Calculated properties

| compound | case | method | remark | pair potential V(r) at r = 1.3 Å [eV] | pair potential V(r) at r = 1.4 Å [eV] | pair potential V(r) at r = 1.5 Å [eV] | pair potential V(r) at r = 1.6 Å [eV] | pair potential V(r) at r = 1.8 Å [eV] | pair potential V(r) at r = 2 Å [eV] |
|---|---|---|---|---|---|---|---|---|---|
| isolated Cu⁰–Ru⁰ atom pair | lowest state found, E(AB) − E(A) − E(B) | scalar-relativistic PBE0 | not checked against measurements | 29.08 | 18.11 | 11.25 | 6.485 | 1.344 | -0.734 |